Relaxed structures from a DFT study of La on Zn's site in MgZn7Se8 (F-43m)

They can include metastable forms and reference structures, such as a clean host or a free molecule. Learned potentials proposed many of the starting structures, and made any amorphous part.

A periodic cell (LaMg4Se32Zn27, charge +1), relaxed in r2SCAN with forces of up to 0.11 eV/Å left:
64
Lattice="0 11.4043 0 -11.4043 0 0 0 0 11.4043" pbc="T T T"
Mg -5.715 5.691 0.009
Mg -0.014 11.392 0.013
Zn -2.877 8.53 0.054
Se -1.347 4.229 1.345
Se -7.175 10.059 1.346
Se -4.26 1.359 1.391
Se -9.942 1.462 1.435
Se -10.048 7.148 1.391
Se -7.18 4.228 1.462
Se -4.28 7.125 1.537
Se -1.48 9.926 1.479
Zn -5.761 2.713 2.743
Zn -8.695 5.649 2.743
Zn -2.739 5.611 2.739
Zn -5.794 8.665 2.74
Zn -8.592 0.005 2.847
Zn -11.4 2.812 2.846
Zn -0.056 8.529 2.876
Zn -2.876 11.352 2.874
Se -4.031 3.924 4.029
Se -7.479 7.374 4.032
Se -7.177 1.435 4.243
Se -9.971 4.23 4.242
Se -1.391 1.358 4.258
Se -1.537 7.124 4.279
Se -4.279 9.869 4.278
Se -10.047 10.013 4.259
La -5.298 6.101 5.299
Zn -11.361 0.044 5.717
Zn -8.521 2.886 5.698
Mg -0.01 5.691 5.714
Mg -5.714 11.396 5.713
Zn -2.743 2.712 5.758
Zn -8.694 8.661 5.76
Zn -2.739 8.666 5.793
Se -7.045 4.36 7.044
Se -9.938 1.467 7.118
Se -4.244 1.436 7.175
Se -1.464 4.228 7.178
Se -9.972 7.162 7.176
Se -7.179 9.944 7.177
Se -1.347 10.06 7.175
Se -4.032 7.375 7.478
Zn -5.699 2.885 8.52
Zn -8.52 5.707 8.519
Zn -8.563 0.032 8.561
Zn -2.848 0.006 8.592
Zn -11.372 2.847 8.559
Zn -11.401 8.559 8.592
Zn -2.744 5.65 8.693
Zn -5.762 8.661 8.692
Se -7.121 1.468 9.937
Se -1.435 1.464 9.94
Se -9.938 4.289 9.937
Se -9.943 9.969 9.942
Se -4.243 4.231 9.969
Se -1.392 7.148 10.047
Se -7.177 7.161 9.97
Se -4.26 10.012 10.045
Zn -5.717 0.045 11.359
Zn -8.563 2.846 11.373
Zn -2.848 2.812 11.398
Zn -11.362 5.689 11.361
Zn -8.592 8.559 11.4

A periodic cell (LaMg4Se32Zn27, charge -1), relaxed in r2SCAN with forces of up to 0.14 eV/Å left:
64
Lattice="0 11.4043 0 -11.4043 0 0 0 0 11.4043" pbc="T T T"
Mg -5.764 5.721 0.009
Zn -8.685 8.526 0.023
Zn -5.734 11.354 0.009
Zn -11.376 5.798 0.063
Se -4.222 1.352 1.313
Se -1.446 4.286 1.318
Se -10.004 1.424 1.443
Se -7.17 4.175 1.401
Se -4.271 7.185 1.444
Se -1.46 9.933 1.424
Se -7.17 9.96 1.377
Se -9.932 7.082 1.471
Zn -5.728 2.699 2.688
Zn -0.116 2.819 2.776
Zn -2.793 5.726 2.752
Zn -11.377 8.492 2.758
Zn -5.714 8.63 2.822
Zn -8.605 11.336 2.818
Zn -2.842 11.38 2.813
Zn -7.831 4.953 3.654
Se -4.058 4.017 3.988
Se -7.16 1.359 4.148
Se -10.211 4.28 4.116
Se -1.407 1.339 4.247
Se -1.501 7.197 4.213
Se -7.185 7.343 4.244
Se -4.247 9.992 4.225
Se -10.045 9.971 4.256
Zn -8.305 3.215 5.327
Zn -11.341 0.039 5.725
Mg -5.733 -0.001 5.7
Zn -2.763 2.773 5.658
Mg -0.057 5.727 5.677
Zn -8.601 8.644 5.708
Zn -2.788 8.67 5.653
La -5.744 5.402 5.835
Se -9.927 1.524 6.997
Se -4.281 1.51 7.148
Se -1.517 4.267 7.144
Se -9.963 7.167 7.145
Se -1.396 10.045 7.117
Se -7.205 10.001 7.187
Se -4.109 7.381 7.274
Se -7.451 3.968 7.564
Zn -2.864 0.027 8.524
Zn -8.652 0.091 8.503
Zn -11.383 2.831 8.458
Zn -0.022 8.577 8.533
Zn -2.811 5.756 8.598
Zn -5.754 8.638 8.597
Zn -5.709 2.735 8.74
Zn -8.702 5.739 8.691
Se -1.472 1.489 9.885
Se -4.27 4.294 9.926
Se -7.202 7.2 9.941
Se -9.97 9.968 9.902
Se -10.11 4.264 10.024
Se -1.407 7.167 9.996
Se -4.28 10.018 9.968
Se -7.194 1.343 10.06
Mg -0.043 0.001 11.35
Zn -2.866 2.881 11.338
Zn -8.642 2.838 11.399
Zn -2.872 8.571 11.379

A periodic cell (LaMg4Se32Zn27, charge +1), relaxed in r2SCAN with forces of up to 0.14 eV/Å left:
64
Lattice="0 11.4043 0 -11.4043 0 0 0 0 11.4043" pbc="T T T"
Mg -5.703 5.704 -0.001
Se -9.722 1.229 1.24
Se -1.684 4.524 1.178
Se -4.295 1.426 1.427
Se -9.984 7.133 1.421
Se -4.284 7.215 1.435
Se -7.095 9.946 1.406
Se -7.175 4.245 1.457
Se -1.462 9.945 1.46
La -0.007 2.904 2.791
Zn -8.464 5.806 2.831
Zn -2.943 11.319 2.83
Zn -5.73 2.846 2.856
Zn -2.968 5.796 2.877
Zn -5.7 8.571 2.853
Zn -0.012 8.55 2.856
Zn -8.474 11.292 2.885
Se -7.18 1.454 4.248
Se -1.467 7.153 4.24
Se -4.295 4.276 4.276
Se -7.082 7.169 4.291
Se -4.264 9.909 4.271
Se -9.975 9.957 4.289
Se -1.615 1.235 4.466
Se -9.726 4.458 4.469
Mg -5.699 0.002 5.701
Zn -5.698 5.717 5.719
Zn -2.857 8.533 5.724
Zn -8.524 8.556 5.724
Zn -8.475 2.817 5.813
Zn -2.939 2.875 5.786
Mg -0.019 5.792 5.795
Zn -11.379 11.319 5.788
Se -4.28 7.132 7.133
Se -9.975 1.413 7.15
Se -4.263 1.434 7.195
Se -1.462 4.244 7.164
Se -7.096 4.297 7.158
Se -9.904 7.188 7.195
Se -7.139 9.949 7.157
Se -1.439 9.949 7.159
Zn -5.702 2.851 8.532
Zn -2.858 5.717 8.542
Zn -11.377 8.565 8.538
Zn -0.011 2.846 8.557
Zn -8.53 5.713 8.575
Zn -5.7 8.556 8.551
Zn -8.524 11.381 8.552
Zn -2.858 11.385 8.572
Se -7.081 1.41 9.936
Se -4.286 4.265 9.892
Se -7.139 7.162 9.944
Se -1.439 7.187 9.921
Se -9.904 9.908 9.917
Se -1.466 1.462 9.954
Se -9.982 4.282 9.973
Se -4.28 9.976 9.974
Zn -2.968 2.825 11.311
Zn -8.462 2.87 11.299
Zn -11.394 5.809 11.297
Mg -0.018 11.309 11.312
Zn -8.53 8.53 11.395
Zn -2.857 8.57 11.388
Zn -5.698 11.387 11.391

A periodic cell (LaMg4Se32Zn27, charge -1), relaxed in r2SCAN with forces of up to 0.18 eV/Å left:
64
Lattice="0 11.4043 0 -11.4043 0 0 0 0 11.4043" pbc="T T T"
Mg -0.126 0.021 0.026
Zn -2.275 2.243 0.524
Se -1.692 4.584 1.179
Se -9.725 1.279 1.299
Se -4.505 1.405 1.365
Se -7.192 4.263 1.433
Se -9.99 7.113 1.415
Se -4.372 7.181 1.443
Se -1.451 9.78 1.397
Se -7.153 9.906 1.409
Zn -2.285 0.525 2.252
Zn -5.775 2.823 2.826
Zn -8.463 5.8 2.818
La -0.142 2.889 2.854
Zn -2.99 5.798 2.862
Zn -0.033 8.489 2.871
Zn -5.673 8.635 2.91
Zn -8.491 11.301 2.88
Se -4.155 10.003 4.131
Se -7.194 1.434 4.267
Se -4.321 4.256 4.264
Se -1.499 7.122 4.265
Se -7.099 7.187 4.29
Se -10.012 9.951 4.281
Se -9.704 4.476 4.472
Se -1.656 1.189 4.593
Zn -2.958 8.581 5.642
Mg -5.659 11.321 5.619
Zn -5.732 5.708 5.708
Zn -8.552 8.56 5.721
Zn -8.484 2.815 5.795
Zn -2.979 2.859 5.814
Mg -0.01 5.786 5.791
Zn -0.002 11.289 5.823
Se -9.987 1.412 7.124
Se -1.487 4.264 7.135
Se -4.299 7.117 7.115
Se -7.164 9.956 7.146
Se -4.367 1.428 7.178
Se -7.106 4.286 7.167
Se -9.941 7.216 7.208
Se -1.483 9.894 7.152
Zn -0.032 2.858 8.505
Zn -8.555 5.713 8.54
Zn -5.735 8.53 8.53
Zn -2.928 11.366 8.496
Zn -5.677 2.901 8.616
Zn -2.955 5.643 8.583
Zn -0.016 8.587 8.586
Zn -8.583 11.375 8.552
Se -1.459 1.392 9.78
Se -7.15 1.412 9.904
Se -10.007 4.283 9.947
Se -7.174 7.145 9.941
Se -1.472 7.151 9.896
Se -4.185 4.146 9.984
Se -9.973 9.96 9.965
Se -4.322 9.957 9.961
Zn -8.496 2.868 11.308
Mg -5.669 5.626 11.321
Zn -0.01 5.8 11.301
Zn -8.586 8.539 11.378
Zn -2.926 8.482 11.374
Zn -5.806 11.366 11.367

A periodic cell (LaMg4Se32Zn27, charge +1), relaxed in r2SCAN with forces of up to 0.18 eV/Å left:
64
Lattice="0 11.4043 0 -11.4043 0 0 0 0 11.4043" pbc="T T T"
Mg -5.737 5.686 0.019
Mg -0.036 11.39 0.018
Zn -2.894 8.524 0.065
Se -1.353 4.218 1.331
Se -7.209 10.084 1.333
Se -4.282 1.355 1.404
Se -9.968 1.468 1.437
Se -10.07 7.15 1.388
Se -7.207 4.229 1.467
Se -1.498 9.921 1.486
Se -4.309 7.117 1.567
Zn -5.796 2.711 2.747
Zn -8.731 5.64 2.747
Zn -2.744 5.564 2.732
Zn -5.869 8.678 2.73
Zn -8.62 0.025 2.862
Zn -0.019 2.81 2.858
Zn -0.077 8.525 2.882
Zn -2.893 11.342 2.883
Se -4.065 3.914 4.038
Se -7.518 7.363 4.045
Se -7.195 1.437 4.259
Se -1.42 1.359 4.269
Se -9.994 4.225 4.253
Se -1.575 7.113 4.293
Se -4.308 9.84 4.293
Se -10.074 10.018 4.265
La -5.161 6.274 5.14
Zn -11.363 0.072 5.728
Zn -8.479 2.949 5.715
Mg -0.031 5.683 5.725
Mg -5.737 11.39 5.721
Zn -2.779 2.712 5.77
Zn -8.729 8.658 5.771
Zn -2.74 8.674 5.843
Se -6.967 4.449 6.956
Se -9.924 1.496 7.11
Se -4.273 1.433 7.181
Se -1.48 4.217 7.186
Se -9.995 7.154 7.184
Se -7.205 9.94 7.179
Se -1.354 10.08 7.189
Se -4.054 7.366 7.504
Zn -5.731 2.941 8.468
Zn -8.478 5.689 8.457
Zn -8.581 0.037 8.561
Zn -2.88 0.013 8.603
Zn -11.373 2.844 8.563
Zn -0.02 8.55 8.596
Zn -2.764 5.626 8.706
Zn -5.794 8.657 8.697
Se -7.133 1.496 9.913
Se -1.453 1.465 9.944
Se -9.926 4.301 9.911
Se -9.967 9.97 9.94
Se -4.273 4.225 9.978
Se -7.196 7.149 9.972
Se -1.415 7.14 10.053
Se -4.284 10.006 10.053
Zn -5.738 0.069 11.342
Zn -11.362 5.682 11.343
Zn -8.584 2.849 11.369
Zn -2.879 2.805 11.398
Zn -8.611 8.556 11.385

A periodic cell (LaMg4Se32Zn27, charge +1), relaxed in r2SCAN with forces of up to 0.29 eV/Å left:
64
Lattice="0 11.4043 0 -11.4043 0 0 0 0 11.4043" pbc="T T T"
Zn -2.865 8.542 0.027
Se -4.276 1.37 1.379
Se -7.177 4.233 1.449
Se -1.384 4.243 1.363
Se -10.03 7.134 1.386
Se -7.166 10.017 1.368
Se -9.954 1.448 1.452
Se -4.259 7.145 1.475
Se -1.466 9.939 1.451
Zn -5.745 2.742 2.749
Zn -2.76 5.686 2.745
Zn -5.712 8.649 2.743
Zn -0.012 2.821 2.834
Zn -8.663 5.666 2.756
Zn -0.032 8.543 2.839
Zn -8.581 11.393 2.839
Zn -2.861 11.374 2.836
Se -4.059 4.019 4.045
Se -7.384 7.352 4.047
Se -7.175 1.443 4.231
Se -9.967 4.23 4.228
Se -1.483 7.147 4.24
Se -4.257 9.927 4.241
Se -10.029 9.997 4.25
Se -1.404 1.372 4.251
La -5.603 5.758 5.624
Zn -11.391 0.01 5.691
Zn -2.769 2.74 5.73
Zn -8.634 2.776 5.673
Mg -0.009 5.695 5.697
Zn -8.666 8.639 5.736
Zn -2.756 8.652 5.691
Mg -5.71 11.399 5.698
Se -10.007 1.404 7.143
Se -1.378 10.028 7.142
Se -4.24 1.436 7.165
Se -1.475 4.241 7.159
Se -9.973 7.165 7.166
Se -7.166 9.937 7.162
Se -7.283 4.121 7.269
Se -4.053 7.354 7.37
Zn -5.686 2.772 8.611
Zn -0.026 2.834 8.555
Zn -8.631 5.722 8.609
Zn -0.022 8.553 8.575
Zn -8.576 11.39 8.556
Zn -2.852 11.386 8.574
Zn -2.772 5.669 8.66
Zn -5.737 8.639 8.66
Se -1.465 1.446 9.94
Se -9.96 9.944 9.939
Se -7.155 1.404 9.985
Se -4.248 4.227 9.952
Se -10.002 4.251 9.98
Se -1.404 7.136 10.027
Se -7.177 7.159 9.951
Se -4.266 10.003 10.027
Zn -5.725 0.001 11.38
Zn -8.579 2.83 11.4
Zn -2.856 2.817 11.396
Zn -11.394 5.684 11.379
Mg -5.71 5.695 11.401
Zn -8.589 8.552 11.395
Mg -0.007 11.398 11.4

A periodic cell (LaMg8Se64Zn55, charge +1), relaxed in r2SCAN with forces of up to 0.12 eV/Å left:
128
Lattice="-11.4043 0 11.4043 0 11.4043 11.4043 -11.4043 11.4043 0" pbc="T T T"
Zn -2.839 2.838 0.016
Mg -5.702 5.7 0.01
Zn -8.568 8.567 0.017
Zn -2.85 0.011 2.849
Zn -0.018 2.837 2.838
Zn -11.402 8.559 2.848
Zn -8.568 11.391 2.84
Zn -5.707 2.858 2.859
Zn -8.554 5.705 2.856
Zn -2.856 5.706 2.856
Zn -5.702 8.55 2.855
Se -4.278 4.278 4.279
Se -7.128 7.127 4.278
Se -9.978 9.971 4.276
Se -12.838 12.833 4.278
Mg -5.706 0.004 5.707
Zn -8.552 2.853 5.705
Zn -2.859 2.858 5.706
Mg -11.397 5.696 5.707
Zn -5.706 5.703 5.706
Mg -0.01 5.7 5.703
Zn -14.172 8.639 5.682
Zn -8.552 8.55 5.703
Zn -2.855 8.55 5.701
Zn -11.404 11.407 5.68
Mg -5.702 11.391 5.702
Zn -8.643 14.168 5.675
Se -7.131 4.273 7.131
Se -4.278 7.127 7.128
Se -12.794 10.015 7.14
Se -10.014 12.794 7.142
Se -9.945 7.158 7.161
Se -7.162 9.943 7.161
Se -15.652 12.864 7.162
Se -12.867 15.648 7.163
Zn -11.387 8.56 8.547
Zn -14.252 11.425 8.549
Zn -8.571 0.018 8.57
Zn -11.391 2.836 8.57
Zn -5.706 2.854 8.552
Zn -14.162 5.683 8.647
Zn -8.553 5.702 8.553
Zn -2.857 5.705 8.553
Zn -5.704 8.55 8.552
Zn -17.136 8.648 8.646
Zn -0.018 8.568 8.568
Zn -8.553 11.393 8.552
Zn -2.84 11.391 8.568
Zn -5.677 14.169 8.642
Zn -11.42 14.257 8.554
Zn -8.647 17.14 8.646
Se -7.16 7.157 9.945
Se -9.945 9.947 9.946
Se -12.858 12.859 9.948
Se -15.65 15.646 9.944
Se -9.977 4.274 9.977
Se -12.788 7.146 10.017
Se -15.662 10.013 10.013
Se -4.275 9.971 9.978
Se -18.535 12.831 9.978
Se -7.141 12.793 10.015
Se -10.014 15.666 10.015
Se -12.837 18.533 9.979
Zn -8.571 2.836 11.39
Zn -11.403 5.683 11.409
Mg -5.706 5.696 11.397
Zn -14.255 8.555 11.42
Zn -8.547 8.56 11.387
Zn -2.848 8.559 11.401
Zn -17.127 11.398 11.4
Mg -11.403 11.401 11.404
Zn -5.68 11.405 11.406
Zn -14.251 14.26 11.384
Zn -8.554 14.257 11.419
Zn -11.403 17.129 11.403
Mg -11.411 22.798 11.412
Se -12.835 4.276 12.835
Se -10.01 7.145 12.795
Se -18.534 9.973 12.836
Se -7.139 10.012 12.797
Se -15.661 12.785 12.786
Se -4.277 12.834 12.839
Se -12.791 15.665 12.791
Se -9.979 18.533 12.837
Se -15.648 7.16 12.863
Se -12.859 9.946 12.86
Se -21.355 12.858 12.863
Se -9.947 12.859 12.859
Se -18.574 15.637 12.854
Se -7.163 15.648 12.867
Se -15.651 18.563 12.861
Se -12.871 21.345 12.872
Zn -8.641 5.681 14.168
Zn -5.681 8.636 14.175
Zn -17.131 14.153 14.151
Zn -11.385 14.26 14.25
Zn -14.163 17.134 14.163
Zn -11.419 8.554 14.255
Zn -14.254 11.388 14.253
Zn -8.548 11.424 14.251
Se -15.45 15.446 15.449
Se -18.73 18.727 15.493
Se -12.863 7.16 15.649
Se -15.647 9.943 15.647
Se -18.569 12.852 15.644
Se -21.361 15.641 15.641
Se -9.944 15.646 15.65
Se -15.647 21.353 15.649
Se -10.008 10.01 15.662
Se -12.783 12.784 15.661
Se -7.161 12.864 15.652
Se -12.861 18.563 15.652
Zn -8.642 8.643 17.135
Zn -11.397 11.396 17.126
Zn -14.151 14.152 17.128
La -17.091 17.064 17.111
Se -12.835 9.973 18.533
Se -9.978 12.831 18.535
Se -15.644 12.853 18.569
Se -12.855 15.637 18.574
Se -21.364 18.571 18.572
Se -18.577 21.362 18.577
Se -18.752 15.472 18.749
Se -15.485 18.736 18.74
Se -12.862 12.857 21.356
Se -15.641 15.642 21.359
Se -18.571 18.57 21.364
Se -21.354 21.349 21.354

A periodic cell (LaMg8Se64Zn55, charge +1), relaxed in r2SCAN:
128
Lattice="-11.4043 0 11.4043 0 11.4043 11.4043 -11.4043 11.4043 0" pbc="T T T"
Zn -2.839 2.839 0.016
Mg -5.702 5.699 0.009
Zn -8.568 8.565 0.017
Zn -2.844 0.01 2.845
Zn -0.015 2.84 2.841
Zn -11.399 8.56 2.847
Zn -8.567 11.391 2.841
Zn -5.704 2.855 2.857
Zn -8.552 5.704 2.855
Zn -2.857 5.703 2.857
Zn -5.705 8.55 2.856
Se -4.279 4.274 4.28
Se -7.13 7.125 4.28
Se -9.977 9.972 4.276
Se -12.835 12.831 4.277
Mg -5.705 0.004 5.707
Zn -8.552 2.854 5.706
Zn -2.856 2.855 5.704
Mg -11.397 5.697 5.706
Zn -5.705 5.702 5.705
Mg -0.008 5.7 5.704
Zn -2.856 8.55 5.705
Zn -8.553 8.55 5.703
Zn -14.161 8.652 5.687
Zn -11.395 11.416 5.683
Mg -5.702 11.393 5.703
Zn -8.634 14.177 5.678
Se -7.13 4.274 7.131
Se -4.279 7.125 7.13
Se -12.786 10.023 7.146
Se -10.006 12.802 7.144
Se -9.945 7.158 7.162
Se -7.161 9.941 7.162
Se -15.651 12.865 7.162
Se -12.868 15.648 7.162
Zn -8.571 0.017 8.571
Zn -11.395 2.839 8.57
Zn -5.706 2.854 8.552
Zn -8.552 5.702 8.553
Zn -2.855 5.704 8.552
Zn -11.387 8.556 8.554
Zn -5.704 8.55 8.553
Zn -0.018 8.567 8.569
Zn -14.255 11.427 8.554
Zn -8.551 11.393 8.552
Zn -2.842 11.392 8.567
Zn -5.678 14.178 8.633
Zn -11.42 14.259 8.553
Zn -8.634 17.136 8.633
Zn -14.163 5.684 8.65
Zn -17.136 8.652 8.652
Se -7.161 7.158 9.946
Se -9.943 9.948 9.946
Se -12.857 12.862 9.947
Se -15.649 15.646 9.943
Se -9.978 4.272 9.979
Se -12.79 7.146 10.021
Se -15.662 10.017 10.018
Se -4.276 9.973 9.978
Se -18.538 12.832 9.981
Se -7.142 12.802 10.007
Se -10.004 15.666 10.005
Se -12.836 18.533 9.979
Zn -8.569 2.84 11.396
Zn -11.403 5.683 11.41
Mg -5.704 5.697 11.398
Zn -14.258 8.554 11.425
Zn -8.552 8.556 11.389
Zn -2.846 8.561 11.398
Zn -17.129 11.403 11.404
Mg -11.403 11.401 11.405
Zn -5.682 11.415 11.396
Zn -14.253 14.257 11.386
Zn -8.552 14.259 11.419
Zn -11.392 17.128 11.392
Mg -11.408 22.803 11.41
Se -12.835 4.274 12.836
Se -10.016 7.148 12.796
Se -18.535 9.973 12.835
Se -7.144 10.022 12.789
Se -15.664 12.788 12.789
Se -4.275 12.831 12.836
Se -12.783 15.665 12.784
Se -9.978 18.533 12.837
Se -15.651 7.158 12.867
Se -12.862 9.947 12.863
Se -21.354 12.859 12.865
Se -9.946 12.862 12.858
Se -18.574 15.641 12.86
Se -7.161 15.647 12.868
Se -15.649 18.566 12.862
Se -12.867 21.346 12.868
Zn -8.644 5.684 14.169
Zn -5.686 8.65 14.164
Zn -17.134 14.157 14.158
Zn -14.155 17.129 14.155
Zn -11.425 8.556 14.26
Zn -14.257 11.389 14.256
Zn -8.554 11.427 14.255
Zn -11.386 14.257 14.253
Se -15.449 15.447 15.448
Se -18.744 18.746 15.48
Se -15.648 9.94 15.649
Se -18.57 12.854 15.644
Se -21.357 15.642 15.642
Se -9.943 15.646 15.649
Se -15.645 21.353 15.647
Se -12.866 7.158 15.652
Se -10.015 10.016 15.664
Se -12.788 12.787 15.664
Se -7.161 12.864 15.652
Se -12.862 18.565 15.651
Zn -8.65 8.65 17.138
Zn -11.404 11.402 17.129
Zn -14.158 14.158 17.132
La -17.064 17.098 17.079
Se -12.836 9.974 18.536
Se -9.979 12.832 18.538
Se -15.644 12.856 18.569
Se -12.86 15.641 18.575
Se -21.362 18.572 18.573
Se -18.576 21.36 18.578
Se -18.726 15.493 18.724
Se -15.47 18.753 18.752
Se -12.864 12.858 21.355
Se -15.64 15.642 21.358
Se -18.571 18.571 21.362
Se -21.354 21.349 21.355

A periodic cell (LaMg4Se32Zn27, charge +1), relaxed in HSE06:
64
Lattice="0 11.4043 0 -11.4043 0 0 0 0 11.4043" pbc="T T T"
Mg -5.712 5.695 0.01
Zn -2.873 8.533 0.049
Mg -0.014 11.393 0.012
Se -1.349 4.239 1.348
Se -7.167 10.056 1.349
Se -4.26 1.366 1.395
Se -9.945 1.46 1.435
Se -10.041 7.146 1.395
Se -7.171 4.235 1.463
Se -4.278 7.128 1.524
Se -1.474 9.932 1.473
Zn -2.743 5.628 2.742
Zn -5.778 8.662 2.743
Zn -8.591 0.002 2.846
Zn -5.759 2.718 2.754
Zn 0.001 2.815 2.846
Zn -8.687 5.648 2.755
Zn -0.05 8.533 2.872
Zn -2.873 11.356 2.872
Se -4.041 3.951 4.04
Se -7.453 7.364 4.042
Se -7.175 1.431 4.247
Se -9.975 4.231 4.247
Se -1.396 1.365 4.259
Se -1.525 7.128 4.277
Se -4.278 9.882 4.277
Se -10.04 10.009 4.259
La -5.35 6.057 5.349
Zn -11.356 0.05 5.713
Zn -8.524 2.882 5.692
Mg -0.011 5.695 5.71
Mg -5.711 11.395 5.71
Zn -2.755 2.718 5.758
Zn -8.687 8.65 5.758
Zn -2.743 8.663 5.776
Se -9.936 1.47 7.121
Se -7.058 4.348 7.057
Se -4.249 1.431 7.174
Se -1.465 4.235 7.17
Se -9.975 7.157 7.174
Se -7.171 9.942 7.17
Se -1.349 10.056 7.166
Se -4.042 7.365 7.453
Zn -5.693 2.882 8.523
Zn -8.524 5.713 8.523
Zn -8.557 0.024 8.556
Zn -2.847 0.002 8.59
Zn -11.382 2.849 8.556
Zn 0.001 8.559 8.59
Zn -2.756 5.648 8.686
Zn -5.759 8.65 8.686
Se -7.122 1.47 9.935
Se -1.436 1.461 9.944
Se -9.936 4.284 9.935
Se -9.945 9.97 9.944
Se -4.249 4.231 9.974
Se -1.397 7.146 10.04
Se -7.175 7.157 9.974
Se -4.261 10.009 10.039
Zn -5.714 0.05 11.355
Zn -8.558 2.849 11.381
Zn -2.847 2.815 11.402
Zn -11.356 5.692 11.355
Zn -8.591 8.559 11.403

A periodic cell (LaMg4Se32Zn27, net moment 1 μB), relaxed in HSE06:
64
Lattice="0 11.4043 0 -11.4043 0 0 0 0 11.4043" pbc="T T T"
Mg -5.705 5.698 -0.001
Zn -2.846 8.558 0.006
Se -4.26 1.386 1.39
Se -9.95 1.455 1.447
Se -1.386 4.251 1.382
Se -10.017 7.143 1.39
Se -7.153 10.018 1.381
Se -7.161 4.242 1.451
Se -4.249 7.155 1.456
Se -1.455 9.948 1.45
Zn -5.731 2.76 2.762
Zn -0.001 2.837 2.841
Zn -8.644 5.672 2.761
Zn -2.759 5.71 2.753
Zn -5.693 8.646 2.753
Zn -0.013 8.558 2.841
Zn -8.568 11.403 2.84
Zn -2.846 11.391 2.842
Se -4.065 4.054 4.061
Se -7.351 7.341 4.059
Se -7.162 1.444 4.239
Se -9.958 4.242 4.239
Se -1.462 7.155 4.244
Se -4.248 9.942 4.244
Se -1.394 1.386 4.255
Se -10.019 10.01 4.255
Zn -11.4 0.004 5.704
Zn -8.627 2.775 5.676
Zn -2.764 2.76 5.727
La -5.677 5.731 5.665
Mg -0.004 5.698 5.7
Zn -8.645 8.64 5.726
Zn -2.759 8.644 5.689
Mg -5.705 11.399 5.7
Se -10.001 1.402 7.139
Se -1.386 10.017 7.148
Se -4.244 1.445 7.157
Se -1.455 4.242 7.157
Se -9.959 7.16 7.156
Se -7.161 9.948 7.157
Se -7.311 4.092 7.307
Se -4.066 7.336 7.344
Zn -5.679 2.776 8.624
Zn 0 2.845 8.554
Zn -8.628 5.724 8.623
Zn -2.765 5.672 8.64
Zn -5.731 8.638 8.639
Zn -0.001 8.559 8.562
Zn -8.558 11.403 8.554
Zn -2.845 11.403 8.562
Se -1.453 1.454 9.944
Se -9.949 9.95 9.944
Se -7.144 1.402 9.997
Se -4.243 4.242 9.955
Se -10.002 4.26 9.997
Se -1.394 7.144 10.013
Se -7.162 7.16 9.954
Se -4.26 10.009 10.012
Zn -5.708 0.004 11.395
Zn -8.558 2.846 11.4
Zn -2.844 2.836 11.401
Zn -11.4 5.696 11.395
Zn -8.567 8.558 11.4
Mg 0 11.403 11.399

A periodic cell (LaMg4Se32Zn27, charge -1), relaxed in HSE06 with forces of up to 0.10 eV/Å left:
64
Lattice="0 11.4043 0 -11.4043 0 0 0 0 11.4043" pbc="T T T"
Mg -5.759 5.725 0.003
Zn -8.69 8.527 0.026
Zn -5.734 11.35 0.011
Zn -11.374 5.798 0.074
Se -4.231 1.362 1.32
Se -1.451 4.284 1.327
Se -10.004 1.419 1.436
Se -7.166 4.191 1.386
Se -4.274 7.177 1.442
Se -1.457 9.933 1.422
Se -7.177 9.956 1.378
Se -9.904 7.057 1.489
Zn -5.744 2.705 2.697
Zn -0.118 2.812 2.773
Zn -2.797 5.724 2.759
Zn -11.368 8.486 2.75
Zn -5.71 8.629 2.815
Zn -8.611 11.335 2.821
Zn -2.846 11.383 2.805
Zn -7.854 4.974 3.625
Se -4.06 4.011 3.995
Se -10.214 4.276 4.118
Se -1.419 1.344 4.248
Se -7.163 1.351 4.158
Se -1.495 7.198 4.21
Se -7.196 7.354 4.229
Se -4.249 9.995 4.225
Se -10.054 9.97 4.253
Zn -8.297 3.218 5.338
Zn -11.334 0.055 5.722
Zn -2.763 2.775 5.674
Mg -0.055 5.73 5.673
Zn -8.616 8.64 5.712
Zn -2.79 8.67 5.654
Mg -5.732 11.402 5.696
La -5.767 5.397 5.817
Se -9.905 1.542 6.989
Se -4.284 1.491 7.146
Se -1.501 4.271 7.148
Se -9.976 7.163 7.148
Se -1.391 10.049 7.114
Se -7.202 10 7.178
Se -4.129 7.376 7.26
Se -7.447 3.978 7.582
Zn -2.865 0.017 8.525
Zn -8.649 0.09 8.492
Zn -11.368 2.833 8.457
Zn -0.023 8.579 8.54
Zn -2.821 5.753 8.588
Zn -5.761 8.64 8.6
Zn -5.7 2.733 8.739
Zn -8.702 5.754 8.704
Se -1.456 1.481 9.877
Se -4.263 4.293 9.941
Se -9.969 9.978 9.904
Se -10.1 4.27 10.028
Se -7.199 7.205 9.957
Se -1.411 7.157 9.991
Se -4.276 10.01 9.974
Se -7.191 1.345 10.051
Zn -2.854 2.866 11.335
Mg -0.043 11.402 11.35
Zn -8.633 2.844 11.398
Zn -2.868 8.563 11.385
